Within r²SCAN+U+rVV10, Rb$_{2}$MnGeI$_{6}$ in P1, #1 is found to have a number of electrons in occupied 4p states per Rb atom of 6.0, a DOS-weighted average of E − E$_{VBM}$ over occupied Rb 4p states of -10.35 eV, a number of electrons in occupied 3d states per Mn atom of 5.3, a DOS-weighted average of E − E$_{VBM}$ over occupied Mn 3d states of -3.78 eV, a number of electrons in occupied 4s states per Ge atom of 1.9 and a DOS-weighted average of E − E$_{VBM}$ over occupied Ge 4s states of -6.21 eV.
Within r²SCAN+U, Rb$_{2}$CeCuF$_{8}$ in P$\bar{1}$, #2 is found to have a number of electrons in occupied 3d states per Cu atom of 9.1, a DOS-weighted average of E − E$_{VBM}$ over occupied Cu 3d states of -2.38 eV, a number of electrons in occupied 2p states per F atom of 5.6 and a DOS-weighted average of E − E$_{VBM}$ over occupied F 2p states of -2.22 eV.
Within r²SCAN, SrLaON in P4/mmm, #123 is found to have a number of electrons in occupied 5d states per La atom of 1.5, a DOS-weighted average of E − E$_{VBM}$ over occupied La 5d states of -2.17 eV, a number of electrons in occupied 4f states per La atom of 0.2, a DOS-weighted average of E − E$_{VBM}$ over occupied La 4f states of -1.58 eV, a number of electrons in occupied 2p states per O atom of 5.2 and a DOS-weighted average of E − E$_{VBM}$ over occupied O 2p states of -3.06 eV.
Within r²SCAN, RbLiU$_{2}$S$_{5}$ in I4/mcm, #140 is found to have a number of electrons in occupied 4p states per Rb atom of 6.0, a DOS-weighted average of E − E$_{VBM}$ over occupied Rb 4p states of -10.69 eV, a number of electrons in occupied 6d states per U atom of 2.3, a number of electrons in occupied 5f states per U atom of 2.8, a DOS-weighted average of E − E$_{VBM}$ over occupied U 5f states of -0.81 eV and a number of electrons in occupied 3p states per S atom of 4.6.
RbK2LaF6 in R3, rhombohedral was studied in r²SCAN, where its number of electrons in occupied 4f states per La atom equals 0.2, its DOS-weighted average of E − E$_{VBM}$ over occupied La 4f states equals -0.41 eV, its number of electrons in occupied 2p states per F atom equals 5.7 and its DOS-weighted average of E − E$_{VBM}$ over occupied F 2p states equals -0.55 eV.
Within r²SCAN+rVV10, Nd$_{2}$MoTe$_{3}$O$_{12}$ in Pnma, #62 is found to have a number of electrons in occupied 5d states per Nd atom of 1.2, a DOS-weighted average of E − E$_{VBM}$ over occupied Nd 5d states of -3.13 eV, a number of electrons in occupied 4d states per Mo atom of 3.4, a DOS-weighted average of E − E$_{VBM}$ over occupied Mo 4d states of -4.32 eV, a number of electrons in occupied 5s states per Te atom of 1.4 and a DOS-weighted average of E − E$_{VBM}$ over occupied Te 5s states of -7.82 eV.
Within r²SCAN, Li$_{2}$Mg$_{3}$PaSe$_{6}$ in C2/m, #12 is found to have a number of electrons in occupied 6d states per Pa atom of 2.5, a number of electrons in occupied 5f states per Pa atom of 1.9, a DOS-weighted average of E − E$_{VBM}$ over occupied Pa 5f states of -1.10 eV, a number of electrons in occupied 4p states per Se atom of 5.1 and a DOS-weighted average of E − E$_{VBM}$ over occupied Se 4p states of -3.28 eV.
Within r²SCAN, TaNb$_{2}$Rh in Ama2, #40 is found to have a number of electrons in occupied 5d states per Ta atom of 3.9, a mean energy of the filled tantalum 5d states measured from the Fermi level of -2.35 eV, a number of electrons in occupied 4d states per Nb atom of 4.2, a mean energy of the filled niobium 4d states measured from the Fermi level of -2.33 eV, a number of electrons in occupied 4d states per Rh atom of 8.1 and a mean energy of the filled rhodium 4d states measured from the Fermi level of -3.31 eV.